r2SCAN ΔSCF predicts that the O atom (of those within 4 Å) whose 1s level changes most at an O vacancy (charge +2) in InGaZnO4 (amorphous) (remark: not checked against measurements; a learned potential made the glass; without the cell's charged background, about 0.2 eV higher per unit of positive charge; some sites include a lasting rearrangement of the glass) has an O 1s core-level binding energy shift relative to the O average in the defect-free film, averaged over the 6 sites bonded to 3 In and 1 Ga of 0.21 eV, an O 1s core-level binding energy shift relative to the O average in the defect-free film, averaged over the 4 sites bonded to 3 In and 1 Zn of 0.21 eV, an O 1s core-level binding energy shift relative to the O average in the defect-free film, averaged over the 6 sites bonded to 1 In and 2 Ga of 0.54 eV, a mean O 1s binding energy of the 6 sites bound to 1 In, 1 Ga and 1 Zn minus that of all O atoms in the defect-free film of 0.32 eV, a mean O 1s binding energy of the 9 sites bound to 1 In, 1 Ga and 2 Zn minus that of all O atoms in the defect-free film of 0.63 eV and an O 1s core-level binding energy shift relative to the O average in the defect-free film, averaged over the 3 sites bonded to 1 In and 2 Zn of -0.11 eV.